First-principles data

HISS gives interstitial O near the SiO₂/Si₀.₇₅Ge₀.₂₅(001) interface, with the Si₀.₇₅Ge₀.₂₅ strained to Si (1.2 Å into the Si0.75Ge0.25 from interface 2, bonded to 2 Si at charge 0) (remark: one site in one model; shallow levels aren't counted) a sole stable charge state within the Si₀.₇₅Ge₀.₂₅ band gap of 0.00 e.
r2SCAN+rVV10 predicts that a free-standing Hf₀.₅Zr₀.₅O₂ slab (parent phase: polar orthorhombic Pca21, orientation: (001), cation layers: 6) (c-axis polar, Hf and Zr planes alternating, (1×2) cell, 2 OH⁻ adsorbed at the positive polar face and 2 H⁺ at the negative polar face, 2 Nd substituted for Hf and 1 O vacancy in each 53 Å² cell, dopants in the first cation layer of the positive polar face) (remark: not checked against measurements; includes a lasting rearrangement of the host; sensitive to the arrangement of H; the k-mesh can miss a band edge; 4f levels left out) has an ionisation potential at the positive polar surface of 6.09 eV, an ionisation potential at the negatively polarised face of 5.48 eV, an E_vac − E_CBM at the positive polar face of 2.30 eV, an electron affinity of the negative polar surface of 1.69 eV and a calculated energy band gap (counting any surface states) of 3.79 eV.